Task: estimate the DFT (LDA) result for Ba3Hf3As2P4 [P-1] (remark: doubtful: it includes the strain energy of another functional's geometry).
Answer: energy of mixing from BaHfAs2 and BaHfP2 in the R-3m structure 1.998 meV/atom